Calculations on Sc3CoAg2 (P4/mmm, tetragonal) ((001) plane strained biaxially by +2.25%, remaining dimensions unchanged) with PBEsol+DMFT yield a max. long-lived d moment (PM state) of 0.391 μ_B, a largest instantaneous d-electron local moment of 1.474 μ_B and a quasi-particle mass in units of the bare band mass of 1.240.